Formula, Case, Method, Remark, I_IR per cell (E ⊥ surface) [km/mol]
"zinc-blende ZnS(110) slab bearing two intact H2S, one SH and one H for every three surface Zn atoms", "band of the scissor of SH2 bonded to Zn (3 modes per cell) at the reacting site after the step S-H* + MoO2Cl2 → S-MoO2Cl* + HCl, simulation cell of 1.2 nm²", rev-vdW-DF2, not checked against measurements; the product may have lower forms, 1.5
Q³ α-cristobalite SiO2(101) surface (4.9 SiOH nm⁻²), "band of the torsion of OH bonded to Si (one mode per cell) at the reacting site before the step Hf-O-H* + ZnEt2 → Hf-O-ZnEt* + C2H6 (earlier: HfCl4 binds at O-H and loses Cl as HCl, then H2O replaces the grafted group's Cl with OH, releasing HCl (three times)), simulation cell of 1.6 nm²", r²SCAN+rVV10, not checked against measurements, 23